Simulation summary

Calculations on a neutral O vacancy in Ca2GeO4 [Pnma] (site 4c at 0.41 0.25 0.26, O-rich) with r2SCAN meta-GGA yield a formation energy before relaxation of 4.89 eV and a net magnetic moment change Δμ of 0.0 μ_B.
With HSE06 hybrid DFT, we obtain for the O_S-H_i associate in 2H-molybdenum disulfide [P63/mmc, no. 194] (remark: shallow levels aren't counted) a maximum stable defect charge q of 1 e and a lowest stable q of 0 e.